Calculated properties

ScOBr (P4/nmm), (001) facet by r2SCAN+rVV10 => VBM depth below vacuum (semi-local functional) 7.55 eV, electron affinity Eea calculated with a semilocal XC functional 4.91 eV
La2C2O (P4/nmm) by r2SCAN+rVV10 => mean atomic volume 17 Å³/atom